DFT results

Within HSE06+D3(BJ), Sn3GeSe4S4 (P1) (remark: doubtful: it includes the strain energy of another functional's geometry) is found to have an enthalpy of mixing ΔH_mix from the Pc end members GeSeS and SnSeS of 0.775 meV per atom.